First-principles data

With rev-vdW-DF2, we obtain for an ordered monolayer of the phosphonic acid C11H23O3P (R-PO(OH)2 → RPO3H* + ½ H2, R = undec-10-enyl) on bare Cu(100) (4.51 molecules per nm², 2 per cell) (remark: this kind of calculation missed its lab check; such tilts were far too large) an average chain tilt angle with respect to the surface normal of 37.5 °.
With rev-vdW-DF2, we obtain for Cl* adlayer on Al/Cu-terminated θ-CuAl₂(101) (A = 1.41 nm²) (remark: not checked against measurements; the surface itself rearranges) an adsorbate formation energy averaged over the layer, 7.1 nm⁻², with the chemical potential set by Cl₂(g) of -2.23 eV, an adsorbate formation energy averaged over the layer, 8.5 nm⁻², with the chemical potential set by Cl₂(g) of -2.16 eV and an adsorbate formation energy averaged over the layer, 9.9 nm⁻², with the chemical potential set by Cl₂(g) of -2.09 eV.
Calculations on OH⁻-mediated Sn–O bond cleavage in the SnF₃-OSi(OH)₃ cluster model of tin silicate in aqueous solution (3 additional explicit water molecules, 1 M etchant, hydrolysis) with LC-ωPBE-D3(BJ)/SMD//B3LYP-D4 (remark: this method missed its lab check; includes the metal's uptake of water; the metal may hold too few waters; forms with a further bridge, which can be much lower, were left out) yield a Gibbs energy change ΔG for forming the prereaction complex from the separated reactants at 25 °C of -196.7 kJ mol⁻¹, a free energy barrier to Sn–O bond breaking measured from the isolated reactants at 25 °C of -143.3 kJ mol⁻¹ and a relative Gibbs energy of the post-reaction complex (25 °C, separated reactants as zero) of -183.5 kJ mol⁻¹.
With r2SCAN molecular dynamics, we obtain for one impact of a neutral 25 eV H atom on bare (110) face of Mo (0° off-normal, 0 K slab, initial line of flight 0.87 Å from Mo in the top layer and 0.84 Å from Mo at z = 2.1 Å, depth z positive into the slab from the outermost host atom) (remark: the slab is thin for this impact; one trajectory, not a mean; leaves out the loss to the electrons, which may be larger) a depth of the impinging particle after 0.1 fs of simulation time of -2.71 Å, a depth of the impinging particle after 1 fs of simulation time of -2.08 Å, a depth of the impinging particle after 1.9 fs of simulation time of -1.45 Å, a depth of the impinging particle after 2.8 fs of simulation time of -0.82 Å, a depth of the impinging particle after 3.8 fs of simulation time of -0.23 Å and a depth of the impinging particle after 4.7 fs of simulation time of 0.26 Å.
Calculations on the reaction O-H* + ZrBr4 → O-ZrBr3* + HBr (first ligand exchange) on α-cristobalite SiO₂(101) surface with 4.9 single silanol groups/nm² (simulation cell of area 1.63 nm²) with RPBE//r2SCAN+rVV10 (remark: not checked against measurements) yield an energy change on reactant adsorption (adsorbed minus separated) of 0.35 eV, a ΔE_rxn (separated reactants → separated products) of 0.28 eV, an energy of the separated products relative to the separated reactants for the best site identified of 0.25 eV, a pre-desorption reaction energy E_rxn (vs. separated reactants) of 0.39 eV and a gaseous product desorption energy of -0.11 eV.
With LC-ωPBE, we obtain for a C dangling bond on a C adatom above a subsurface second-layer C, back-bonded to three Si, near the interface of SiO₂ with the polar (0001) and (000-1) faces of 4H-SiC (0.5 Å into the amorphous SiO2 from interface 1, the Si face, (0001), of 4H-SiC against SiO2, total charge 0, reaction: among the atoms of C• + H2O, a step that breaks Si-C and O-H and forms C-H) (remark: one path at one site in one model; a more direct path may be much lower; not checked against measurements) an energy at the top of the minimum-energy path relative to the unreacted neutral dangling bond and isolated H₂O of 0.12 eV.
With HSE06 on r2SCAN geometries, we obtain for a Zn atom (bonded to 4 O; 3.50 Å from the defect) at interstitial H (charge -1; as H on metal; nearest metals Zn at 1.7 Å, Zn at 1.7 Å, Zn at 2.6 Å, Ga at 2.7 Å and Zn at 2.7 Å) in Ga-Zn-O in the amorphous phase (Ga:Zn at. ratio 1:2) (remark: such values missed their lab check; a learned potential made the glass; usually not the lowest form at this charge) a zinc-67 quadrupolar coupling C_Q of -39.1 MHz.
With rev-vdW-DF2, we obtain for Al(C2H5)3 adsorbed on Al/Rh-terminated RhAl(110) precovered with 9.9 F per nm² (1.01 nm² cell) (remark: the surface itself rearranges; the layer rearranges into a lower form than its reference; it may split as it lands; the layer has a lower arrangement that the search missed; the search may have missed a lower arrangement of the layer; may include a further rebuilding of the surface) a minimum adsorbate–surface C–Rh distance of 2.25 Å, a longest Al–C bond in the adsorbed species of 2.48 Å, a maximum C-C bond length within the adsorbate of 1.53 Å and a length of the C–H bond in the adsorbed state of 1.16 Å.
With r2SCAN, we obtain for an O atom (bonded to 1 In and 2 Ga; 3.90 Å from the defect) at interstitial H (charge +1; as a hydroxyl; nearest metals In at 2.6 Å, In at 2.8 Å, In at 2.8 Å, Ga at 3.3 Å and In at 3.6 Å) in In-Ga-O in the amorphous phase (In:Ga at. ratio 2:1) (remark: not checked against measurements; a learned potential made the glass; without the cell's charged background, about 0.2 eV higher per unit of positive charge; with the core hole its sign may differ) an initial-state chemical shift of the O 1s binding energy from its mean in the defect-free film of 0.13 eV and an initial-state oxygen 1s core-electron binding energy minus that of the same atom without the defect of -0.04 eV.
With HSE06, we obtain for interstitial Au (Auᵢ) in C-type scandium oxide (remark: a lower state may be missing; this method missed its lab check) a lower limit of the stable charge states of -1 e.
Calculations on rutile-phase GeO₂ (space group P42/mnm) with 6.25% of the Ge atoms replaced by Sn (2.2×10²¹ cm⁻³) (periodic dopants in charge state q = 0, undoped lattice parameters from r2SCAN, w/o SOC) with TASK on r2SCAN geometries (remark: not checked against measurements) yield a doped-to-undoped conduction band velocity ratio at the filling level for one electron per dopant, corrected for supercell band folding of 1, a retained spectral weight (unfolded conduction band, at the level for 1 electron/dopant) of 98 %, a Sn character of the CB (at EF for 1 e⁻ per dopant) of 2.3 % and a replaced-atom character of the undoped conduction band at the energy corresponding to a filling of one electron per dopant of 3.5 %.
With r2SCAN on r2SCAN+rVV10 geometries, we obtain for reacted AlMe2(OiPr) (split into C4H10AlO (on Ge and Si) and CH3 (on Si)) on bare Si0.5Ge0.5(100), with buckled dimers (p(2×2)) (coverage 0.82 per nm²) (remark: one random arrangement of the alloy; other products may be lower) a ΔE_vac relative to the adsorbate-free surface of -1.13 eV.
With HSE06, we obtain for the complex formed by O-site F and Hf-site Mg (F(O)–Mg(Hf)) in baddeleyite-type hafnium oxide (charge 0, spin 1/2, on the O site with 3 Hf at a mean 2.08 Å, about C1 symmetry, nucleus: O with 1 Mg at 2.17 Å and 2 Hf at 2.17 to 2.23 Å, with the most spin) (remark: this charge is never the stable one) a ¹⁷O principal hyperfine coupling constant (smallest in magnitude) of 82.0 MHz, a ¹⁷O HFC principal value Aii (second largest in magnitude) of 82.6 MHz, a largest-magnitude principal value of the ¹⁷O hyperfine tensor of -297 MHz and a core contribution to the ¹⁷O Fermi contact term of 107 MHz.
With r2SCAN+rVV10, we obtain for P21/c HfO₂ with 6.25% of the cations replaced by Al and 3.12% by W (fully relaxed, single Hf₂₉Al₂WO₆₄ SQS) an ECN(O) of 3.3 and a mean O bond length of 2.101 Å.
Calculations on the reaction SiH₃Cl* → SiH₂Cl* + H* on Si-terminated tetragonal MoSi₂(112) precovered with 2.4 (CH₃)₃CN per nm² (A = 1.65 nm²) with RPBE//rev-vdW-DF2 (remark: the reactant is unbound in this method, so this means little) yield a forward barrier Ea,fwd, referenced to the adsorbed reactant of 1.09 eV.
With LAK on r2SCAN geometries, we obtain for a Zn atom (bonded to 5 O at 1.95 to 2.39 Å) in In-Zn-O in the amorphous phase (In:Zn at. ratio 2:1) (melt-quench model no. 5, without defects) (remark: such values missed their lab check; a learned potential made the glass) a zinc-67 quadrupolar coupling C_Q of -35.6 MHz.